Calculated properties

[rev-vdW-DF2//r2SCAN+rVV10] (100)-oriented Si0.5Ge0.5 with a 2×1 surface whose dimer atoms each carry one F, etch step (*Si)GeF3 + HF(g) → *SiH + GeF4(g) (HF breaking the last Ge-Si back bond; once the site has reacted with 2 F2), at the Ge that starts bonded to F at 1.70, F at 1.76, F at 1.76, F at 2.27 and Si at 2.37 Å, whose 2.37 Å bond breaks, 1.22 nm² cell (remark: not checked against measurements; one random arrangement of the alloy): E_ads of the reactant (negative if bound) = -0.29 eV
[RPBE//r2SCAN+rVV10] F-terminated Ge(111) (one F per surface Ge atom), etch step (*Ge)GeF3 + H2O(g) → *GeH + GeF3(OH)(g) (H2O breaking the last Ge-Ge back bond; once the site has reacted with 2 F2), A_cell = 1.25 nm² (remark: not checked against measurements; an adsorbed atom starts beneath the surface): E_ads of the reactant (negative if bound) = -0.03 eV
[HSE06-D3(BJ)//r2SCAN+rVV10] clean InN(10-10) surface, reaction C3H8(g) → CH(CH3)2* + H* (dissociative adsorption; CH(CH3)2 goes to the In atom and H to the N atom) at two top atoms that face each other across a trough (bare In and bare N), in-plane supercell area 1.61 nm² (remark: not checked against measurements): reactant adsorption energy (negative if bound) = -0.54 eV, reaction energy with the separated reactants as the zero of energy, to the product = -1.33 eV
[r2SCAN+rVV10] 6-coordinate surface site on α-AlF3(01-12), ligand transfer F* + SnCl4 → Cl* + SnFCl3, which hands Cl to a top Al atom (originally bonded to 6 F), 1.92 nm² slab cell (remark: not checked against measurements): reactant adsorption energy before reaction (negative means binding) = -1.50 eV, reaction energy ΔE = E(separated products) − E(separated reactants) = 0.68 eV, reaction energy from the separated reactants to the adsorbed products, before desorption = -1.37 eV, desorption energy (E_des) of the gas-phase product = 2.05 eV
[HSE06-D3(BJ)//r2SCAN+rVV10] clean GaAs(110) surface, reaction Si2H6(g) → SiH3* + SiH3* (dissociative adsorption; SiH3 goes to the Ga atom and SiH3 to the As atom) at two top atoms that face each other across a trough (bare Ga and bare As), in-plane supercell area 1.35 nm² (remark: not checked against measurements): reactant adsorption energy (negative if bound) = -0.83 eV, reaction energy with the separated reactants as the zero of energy, to the product = -0.64 eV
[rev-vdW-DF2//r2SCAN+rVV10] α-cristobalite SiO2(101) surface with 4.9 single silanol groups/nm², reaction O-H* + SnMe(NMe2)3 → O-Sn(NMe2)3* + CH4 (first ligand exchange), A_cell = 1.63 nm² (remark: not checked against measurements): E_ads before reaction (negative = bound) = -1.33 eV, reaction energy after byproduct desorption, relative to the separated reactants = -1.59 eV, reaction energy from isolated reactants to adsorbed products (before desorption) = -1.73 eV, desorption energy E_des of the gaseous product = 0.14 eV
[HSE06-D3(BJ)//r2SCAN+rVV10 with a CCSD(T) cluster correction] Si(100)-(2×1):I with one I per dimer atom, etch step (*Si)2(*SiI)SiI + H2O(g) → (*Si)2(*SiI)Si(OH) + HI(g) (H2O replacing I), A_cell = 1.18 nm² (remark: not checked against measurements; includes the strain of a crowded layer): E_ads of the reactant (negative if bound) = -0.16 eV, reaction energy ΔEr (free reactants → free products) = 0.11 eV, reaction energy from separated reactants to adsorbed products = -0.26 eV, desorption energy of the gas-phase product = 0.37 eV
[rev-vdW-DF2//r2SCAN+rVV10] 4H-SiC(000-1) with a monolayer of H (one on each outermost C atom), etch step H2O2(g) → H2O (near the surface, with no covalent bond to it) + O (on the site's neighbour Si and a further C), with the surface's Si-C parted (the first reaction of H2O2 near the C-Si back bond of (*Si)3CH), A_cell = 0.98 nm² (remark: not checked against measurements; on the hexagonally stacked one of this polytype's two terraces): E_ads of the reactant (negative if bound) = -0.20 eV, product energy minus the sum of the isolated reactant energies = -2.01 eV
[r2SCAN+rVV10] ScF3(100) at its fivefold site, ligand transfer F* + Al(CH3)3 → CH3* + AlF(CH3)2, which hands CH3 to a top Sc atom (originally bonded to 5 F), 1.62 nm² slab cell (remark: not checked against measurements): reactant adsorption energy before reaction (negative means binding) = -1.96 eV, reaction energy ΔE = E(separated products) − E(separated reactants) = 0.67 eV
[rev-vdW-DF2//r2SCAN+rVV10] amorphous Al2O3 with 7.2 F/nm², ligand transfer F* + SiCl(CH3)3 → Cl* + SiF(CH3)3, which hands Cl to a top Al atom (originally bonded to 2 O and 2 F), 1.11 nm² slab cell (remark: not checked against measurements; one patch of a glass that a learned potential made; the surface is metastable, as it has a lower form): reactant adsorption energy before reaction (negative means binding) = -0.78 eV, reaction energy ΔE = E(separated products) − E(separated reactants) = -0.12 eV, reaction energy from the separated reactants to the adsorbed products, before desorption = -0.46 eV, desorption energy (E_des) of the gas-phase product = 0.35 eV
[r2SCAN+rVV10] clean AlAs(001) in its c(4×4)-β reconstruction, reaction SiH4(g) → SiH3* + H* (dissociative adsorption) at the two atoms of one dimer (bare As and bare As), centre dimer within its dimer block, A = 1.28 nm² (remark: not checked against measurements): E_ads before reaction (negative = bound) = -0.22 eV
[HSE06-D3(BJ)//r2SCAN+rVV10] adsorbate-free rutile SnO2(110), etch step PF3(g) → F (on 1 Sn) + PF2 (on 1 O and 1 Sn) (PF3 breaking its P-F bond), A_cell = 1.29 nm² (remark: not checked against measurements; sensitive to the slab's thickness): E_ads of the reactant (negative if bound) = -0.69 eV, product energy minus the sum of the isolated reactant energies = -1.98 eV
[RPBE//r2SCAN+rVV10] β-Si3N4(0001) surface with 6.0 NH2/nm² and 6.0 NH/nm², reaction N-H* + B(OEt)3 → N-B(OEt)2* + EtOH (first ligand exchange), A_cell = 1.50 nm² (remark: not checked against measurements): E_ads before reaction (negative = bound) = 0.41 eV, reaction energy after byproduct desorption, relative to the separated reactants = 0.66 eV, reaction energy from separated reactants to separated products at the most favorable site found = 0.63 eV, reaction energy from isolated reactants to adsorbed products (before desorption) = 0.89 eV, desorption energy E_des of the gaseous product = -0.23 eV
[RPBE//r2SCAN+rVV10] adsorbate-free rutile GeO2(110), etch step CH3F(g) → CH3 (on 1 O) + F (on 1 Ge) (CH3F breaking its C-F bond), A_cell = 1.07 nm² (remark: not checked against measurements; sensitive to the slab's thickness): E_ads of the reactant (negative if bound) = 0.00 eV, product energy minus the sum of the isolated reactant energies = -0.95 eV
[ωB97M-V//r2SCAN+rVV10] otherwise unpassivated AlN(10-10) surface, reaction H2O(g) + Cl* → OH* + HCl(g) (exchange with a surface group; the molecule's H atom bonds to the surface group's Cl atom, and the rest of the molecule stays on the surface) at a surface Al atom, neighbouring N site occupied by H, cell area 1.23 nm² (remark: not checked against measurements): reactant adsorption energy (negative if bound) = 0.15 eV, net reaction energy including product desorption, from separated reactants to separated products = 0.69 eV, reaction energy from separated reactants to adsorbed products, before desorption = -0.08 eV, E_des of the gaseous product = 0.77 eV
[HSE06-D3(BJ)//r2SCAN+rVV10] hydroxyl-terminated hexagonal La2O3(0001) with a surface OH density of 10.0 nm⁻², reaction OH* + H2S → SH* + H2O (surface group's replacement), in-plane supercell area 1.20 nm² (remark: not checked against measurements): reactant adsorption energy (negative if bound) = -0.53 eV
[ωB97M-V//r2SCAN+rVV10] otherwise unpassivated InSb(110) surface, reaction H2(g) + CH3* → H* + CH4(g) (exchange with a surface group; the molecule's H atom bonds to the surface group's C atom, and the rest of the molecule stays on the surface) at a surface In atom, neighbouring Sb site occupied by H, cell area 1.80 nm² (remark: not checked against measurements): reactant adsorption energy (negative if bound) = -0.11 eV, net reaction energy including product desorption, from separated reactants to separated products = -0.11 eV, reaction energy from separated reactants to adsorbed products, before desorption = -0.36 eV, E_des of the gaseous product = 0.25 eV
[rev-vdW-DF2//r2SCAN+rVV10] NiCl2(10-14), ligand transfer Cl* + BBr3 → Br* + BClBr2, which hands Br to a top Ni atom (originally bonded to 5 Cl), 1.44 nm² cell (remark: not checked against measurements): reactant adsorption energy before reaction (negative means binding) = -0.81 eV, reaction energy ΔE = E(separated products) − E(separated reactants) = -0.27 eV, reaction energy from the separated reactants to the adsorbed products, before desorption = -0.66 eV, desorption energy (E_des) of the gas-phase product = 0.39 eV
[RPBE//r2SCAN+rVV10] hydroxylated wurtzite ZnO(10-10), with 3.0 terminal OH, 3.0 bridging OH and 3.0 H2O per nm², reaction O-H* + Ta(NMe2)5 → O-Ta(NMe2)4* + HNMe2 (first ligand exchange), 1.34 nm² cell (remark: not checked against measurements): reactant adsorption energy (negative if bound) = 1.57 eV, net reaction energy including product desorption, from separated reactants to separated products = 0.66 eV, reaction energy at the most stable site found, from separated reactants to separated products = -0.06 eV, reaction energy from separated reactants to adsorbed products, before desorption = 1.28 eV, E_des of the gaseous product = -0.62 eV
[RPBE//r2SCAN+rVV10] clean InAs(110) surface, reaction PH2C(CH3)3(g) → PHC(CH3)3* + H* (dissociative adsorption; PHC(CH3)3 goes to the In atom and H to the As atom) at two bonded surface atoms (bare In and bare As), in-plane supercell area 1.57 nm² (remark: not checked against measurements): reactant adsorption energy (negative if bound) = -0.19 eV, reaction energy with the separated reactants as the zero of energy, to the product = 0.30 eV
[RPBE//r2SCAN+rVV10] uncovered Re(0001) surface, reaction AlMe3 → AlMe2* + Me* (dissociative adsorption), in-plane supercell area 1.05 nm² (remark: not checked against measurements): reactant adsorption energy (negative if bound) = -0.36 eV, reaction energy with the separated reactants as the zero of energy, to the product = -0.80 eV, best-site reaction energy, separated reactants to product (best of the sites found) = -0.91 eV
[rev-vdW-DF2//r2SCAN+rVV10] hydroxylated monoclinic HfO2(-111) with 2.3 terminal and 2.3 bridging OH/nm², reaction Fe(CO)5 → Fe(CO)4* + CO (neutral ligand's displacement), in-plane supercell area 1.31 nm² (remark: not checked against measurements): reactant adsorption energy (negative if bound) = -0.63 eV, net reaction energy including product desorption, from separated reactants to separated products = 0.78 eV, reaction energy at the most stable site found, from separated reactants to separated products = 0.53 eV, reaction energy from separated reactants to adsorbed products, before desorption = 0.25 eV, E_des of the gaseous product = 0.53 eV
[r2SCAN+rVV10] otherwise unpassivated GaN(11-20) surface, reaction NH3(g) + C2H5* → NH2* + C2H6(g) (exchange with a surface group; the molecule's H atom bonds to the surface group's C atom, and the rest of the molecule stays on the surface) at a surface Ga atom, neighbouring N site occupied by H, cell area 1.14 nm² (remark: not checked against measurements): reactant adsorption energy (negative if bound) = -1.92 eV, net reaction energy including product desorption, from separated reactants to separated products = 0.23 eV, reaction energy at the most stable site found, from separated reactants to separated products = -0.60 eV, reaction energy from separated reactants to adsorbed products, before desorption = -0.21 eV, E_des of the gaseous product = 0.44 eV
[RPBE//r2SCAN+rVV10] TiN(111) where the next N layer is entirely O, one in three of which bears H, reaction O-H* + TiCl4 → O-TiCl3* + HCl (first ligand exchange), in-plane supercell area 0.93 nm² (remark: not checked against measurements): reactant adsorption energy (negative if bound) = 0.60 eV, reaction energy at the most stable site found, from separated reactants to separated products = 0.58 eV, reaction energy from separated reactants to adsorbed products, before desorption = 0.47 eV